Calculated properties

## monoclinic HfO2, defect pair of a calcium dopant on a hafnium site and a silicon dopant on a hafnium site, charge -1, spin 1/2, about C1 symmetry, nucleus: Hf with 7 O at 1.99 to 2.27 Å, 2.24 Å from the atom with the most spin
DD-PBE0 on HSE06 geometries results
remark: this charge is never the stable one
integrated spin magnetization in the atom's Voronoi volume: -0.014 electrons

## HfO4Zr (Pc, No. 7), defect pair of a tungsten dopant on a hafnium site and a missing oxygen atom, polar orthorhombic phase, Hf and Zr in alternate (001) planes, charge +1, spin 1/2, on the O site with 2 Hf and 2 Zr at a mean 2.19 Å, about C1 symmetry, nucleus: W with 6 O at 1.94 to 2.16 Å, part of the defect and with the most spin
HSE06 hybrid DFT results
integrated spin magnetization in the atom's Voronoi volume: 0.838 electrons
s-projected spin magnetization within the atom's PAW sphere: 0.052 electrons
atomic p spin population ρ_p (PAW sphere): 0.003 electrons
integrated d spin density inside the atomic PAW sphere: 0.778 electrons

## sinoite (N2OSi2), defect pair of a carbon dopant on a nitrogen site and an oxygen-on-nitrogen antisite, charge +1, spin 1/2, about C1 symmetry, nucleus: Si with 1 O at 1.61 Å, 2 N at 1.72 to 1.73 Å and 1 C at 1.81 Å, 1.81 Å from the atom with the most spin
PBEsol on HSE06 geometries results
integrated spin magnetization in the atom's Voronoi volume: 0.012 electrons

## beta-N4Si3 (P6_3/m, No. 176), rhenium dopant on a silicon site, charge +2, spin 1/2, about Cs symmetry, nucleus: Si with 4 N at 1.71 to 1.79 Å, 3.17 Å from the atom with the most spin
DD-PBE0 on HSE06 geometries results
integrated spin magnetization in the atom's Voronoi volume: 0.007 electrons

## monoclinic O2Zr (P2_1/c, No. 14), defect pair of a silicon dopant on a zirconium site and a silicon dopant on a zirconium site, charge -1, spin 1/2, about C1 symmetry, nucleus: Zr with 7 O at 2.02 to 2.29 Å, 3.26 Å from the atom with the most spin
HSE06 hybrid DFT results
remark: this charge is never the stable one
integrated spin magnetization in the atom's Voronoi volume: 0.113 electrons
s-projected spin magnetization within the atom's PAW sphere: 0.007 electrons
integrated d spin density inside the atomic PAW sphere: 0.079 electrons

## 4H-CSi, defect pair of a magnesium dopant on a silicon site and a titanium dopant on a silicon site, 4H polytype, charge -1, spin 1/2, on the quasi-cubic site of Si and the quasi-cubic site of Si, about C1 symmetry, nucleus: Ti with 4 C at 1.92 to 2.03 Å, part of the defect, 4.97 Å from the atom with the most spin
r²SCAN on HSE06 geometries results
integrated spin magnetization in the atom's Voronoi volume: 0.038 electrons

## zinc-blende GeSi, interstitial chromium, an ordered alloy, charge +1, spin 5/2, about Td symmetry, nucleus: Cr with 4 Si at 2.51 Å and 6 Ge at 2.81 to 2.82 Å, part of the defect and with the most spin
DD-PBE0 on HSE06 geometries results
integrated spin magnetization in the atom's Voronoi volume: 3.843 electrons

## rutile SnO2 (P42/mnm), Ni on Sn's site, charge +1, spin 1/2, about C2v symmetry, nucleus: Ni with 6 O at 1.85 to 1.93 Å, part of the defect, 1.93 Å from the atom with the most spin
DD-PBE0 on HSE06 geometries results
integrated spin magnetization in the atom's Voronoi volume: -0.020 electrons